First-principles data

- Ag3SiF7 in Cm: WC calculated width of the largest electronic gap close to EF 1.237 eV, calculated electronic gap between occupied and empty levels 1.053 eV
- V12MnAl3 in Pmmm, neutral Al vacancy (Vac_Al) (site 1 of 2), 32-atom cell, from the pure elements: hybrid DFT (HSE06) (remark: doubtful: it includes the strain energy of another functional's geometry) E_f 4.12 eV